{"formula": "TaTiAl10", "sg": "R-3", "case": "-1.5% biaxial strain in the (11-20) plane", "xc": "LAK", "calculated Eg [eV]": 0.0}
{"formula": "rhombohedral Fe2RhMn3Ni2", "sg": "R3m", "xc": "GGA-PBEsol", "remark": "doubtful", "calculated Eg [eV]": 0.0}